Calculated properties

* strained Si(001)-2x1:H (−1.5% in-plane, negative for compression), neutral Ge atom on Si's site, slab model with a 2.29 nm² lateral cell: r2SCAN+rVV10 (remark: this method missed its lab check) E(top layer) − E(layer 9) 0.08 eV, segregation energy from the ninth to the second atomic layer, negative if favourable -0.02 eV, E(layer 3, between dimer rows) − E(layer 9) -0.02 eV, segregation energy to the 3rd atomic layer from the 9th, under a dimer row (negative = energetically favored) 0.02 eV, E(layer 4, between dimer rows) − E(layer 9) -0.03 eV, E(layer 4, under a dimer row) − E(layer 9) 0.03 eV
* bare Si(001)-2×1 surface, neutral Sn atom on Si's site, slab model with a 2.36 nm² lateral cell: rev-vdW-DF2//r2SCAN+rVV10 (remark: r2SCAN+rVV10 missed its lab check) E(top layer) − E(layer 9) -1.08 eV, segregation energy from the ninth to the second atomic layer, negative if favourable -0.34 eV, E(layer 3, between dimer rows) − E(layer 9) -0.33 eV, segregation energy to the 3rd atomic layer from the 9th, under a dimer row (negative = energetically favored) -0.15 eV, E(layer 4, between dimer rows) − E(layer 9) -0.24 eV, E(layer 4, under a dimer row) − E(layer 9) 0.10 eV
* bare Ge(001)-2×1 surface, neutral C atom on Ge's site, slab model with a 1.28 nm² lateral cell: rev-vdW-DF2//r2SCAN+rVV10 (remark: r2SCAN+rVV10 missed its lab check) E(top layer) − E(layer 9) -0.28 eV, segregation energy from the ninth to the second atomic layer, negative if favourable -0.38 eV, E(layer 3, between dimer rows) − E(layer 9) 0.21 eV, segregation energy to the 3rd atomic layer from the 9th, under a dimer row (negative = energetically favored) -0.60 eV, E(layer 4, between dimer rows) − E(layer 9) 0.19 eV, E(layer 4, under a dimer row) − E(layer 9) -0.46 eV
* clean strained-Si (001) surface (2×1, −1.5% in-plane strain), neutral Sb atom on Si's site, slab model with a 2.29 nm² lateral cell: HSE06-D3(BJ)//r2SCAN+rVV10 (remark: r2SCAN+rVV10 missed its lab check; its electronic state is in doubt; may include the trapping of the dopant's carrier) E(top layer) − E(layer 9) -1.68 eV, segregation energy from the ninth to the second atomic layer, negative if favourable -0.48 eV, E(layer 3, between dimer rows) − E(layer 9) -0.32 eV, segregation energy to the 3rd atomic layer from the 9th, under a dimer row (negative = energetically favored) -0.13 eV, E(layer 4, between dimer rows) − E(layer 9) -0.32 eV, E(layer 4, under a dimer row) − E(layer 9) -0.21 eV